According to harmonic transition-state theory on optB88-vdW//rev-vdW-DF2, BHF₂(ads) → BHF(ads) + F(ads) on the Mo(110) surface (remark: the same calculation in rev-vdW-DF2 missed its lab check on barriers) has a log10(kf/s⁻¹) at 200 °C of 10.0, a log10(kf/s⁻¹) at 300 °C of 10.6, a log10(kf/s⁻¹) at 400 °C of 10.9, a log10 of the reverse reaction rate per site in s⁻¹ at unit coverages and 300 °C of 7.2 and a log10 of the fraction of gas-phase collisions with the surface that lead to reaction at 300 °C of 0.0. According to harmonic transition-state theory on r²SCAN+rVV10//rev-vdW-DF2, the dissociation of adsorbed MoONCl into adsorbed MoOCl and N on Mo/N-terminated β-Mo₂N(001) (remark: the same calculation in rev-vdW-DF2 missed its lab check on barriers) has a log10(kf/s⁻¹) at 200 °C of -0.5, a log10(kf/s⁻¹) at 300 °C of 1.8, a log10(kf/s⁻¹) at 400 °C of 3.5 and a log10 of the reverse reaction rate per site in s⁻¹ at unit coverages and 300 °C of 0.0. At the harmonic transition-state theory on RPBE//rev-vdW-DF2 level, Ni(CO)₂* → Ni(CO)* + CO* on Ni(111) shows a log10(kf/s⁻¹) at 200 °C of 10.4, a log10(kf/s⁻¹) at 300 °C of 10.8, a log10(kf/s⁻¹) at 400 °C of 11.0 and a log10 of the reverse reaction rate per site in s⁻¹ at unit coverages and 300 °C of 10.9. According to harmonic transition-state theory on rev-vdW-DF2, the reaction Ru(cymene)(chd)* + O* → Ru(cymene)* + cyclo[CH(O)CH2CH2CHCHCH]* on Ru(0001) (chd: 1,3-cyclohexadiene, cymene: p-cymene) (remark: this method missed its lab check on barriers; the path may rise further; the barrier may be too low, as DFT didn't follow the whole path; only an estimate, as no saddle converged) has a log₁₀(k1/s⁻¹), forward step, per site with θ = 1 for each adsorbed reactant, T = 200 °C of -16.9, a log₁₀(k1/s⁻¹), forward step, per site with θ = 1 for each adsorbed reactant, T = 300 °C of -11.3, a log₁₀(k1/s⁻¹), forward step, per site with θ = 1 for each adsorbed reactant, T = 400 °C of -7.4 and a log10 of the reverse reaction rate per site in s⁻¹ at unit coverages and 300 °C of -24.7.